First-principles data

compound, space group, system, theory, result
Sn2GeSe6, C2/m, "isolated sheet, 2 monolayers", r2SCAN+D3(BJ), ionisation energy 6.11 eV
ordered MoVS3.5Se0.5, P1, "Bi_Mo (next to 5 S and 1 Se), 1 in every 4 substituted", r2SCAN+D3(BJ), DOS within ~0.4 eV of EF 0.455 states/eV per atom